PBEsol+DMFT predicts that a (110)-oriented tetragonal ScHfCoZn surface (P4mm) (6.7 Å thick) has a largest local d moment surviving at long times in the paramagnet of 0.294 Bohr magnetons, a max. instantaneous d moment of 1.500 Bohr magnetons and a quasiparticle mass enhancement of 1.128.